| Formula | Symmetry | System | Functional | Remark | E$_{surf}$ [J/m^2] |
|---|---|---|---|---|---|
| Ag35 Th1(10$\bar{1}$0) surface | P$\bar{6}$m2, #187 | - | r2SCAN | - | 0.89 |
| MgZn3Te4 | P-43m | (210) surface | r2SCAN+rVV10 | - | 0.55 |
| La2 Pt6 Si1(20$\bar{2}$5) surface | R$\bar{3}$m, #166 | - | LDA | - | 1.59 |
| Ca2 Li2 Si1 Te1(021) surface | Pmc2$_1$, #26 | - | r2SCAN | may be polar | 0.61 |
| Ge1 La2 Ni1 O6(01$\bar{1}$8) surface | R$\bar{3}$, #148 | - | r2SCAN | - | 1.39 |
| In18 N20 W1(100) surface | P2$_1$/m, #11 | - | r2SCAN | - | 1.25 |
| B3 Be3 F4 Na1 O9 Sr3(11$\bar{2}$3) surface | R3m, #160 | - | r2SCAN | may be polar | 0.96 |
| Ac1 As1 S1(101) surface | Pnma, #62 | - | r2SCAN | - | 0.59 |